Compound  Space group  System  Method  Remark  Energy per atom referenced to the R3̄m-ordered phase with 100% unlike pairs [meV atom⁻¹]
TiW2Mo4Al  R-3m  R-3m order with 50% unlike pairs  rMS-RPBEl  doubtful: it includes the strain energy of another functional's geometry  27.91
FeCu₂Al₄  No. 160  R3m configuration, 50% heteroatomic pairs  PET-OMat-S (machine-learned potential)  -  48.48
Co₂PtAl₄  No. 166  R3̄m configuration, 50% heteroatomic pairs  DFT-LDA  doubtful: it includes the strain energy of another functional's geometry  -35.43
TiNb₂Ru₄Al  No. 166  R3̄m configuration, 50% heteroatomic pairs  hybrid DFT (HSE06)  doubtful: it includes the strain energy of another functional's geometry  17.27
MgZr₂Pt₄Zn  No. 160  R3m configuration, 50% heteroatomic pairs  hybrid DFT (HSE06)  doubtful: it includes the strain energy of another functional's geometry  56.68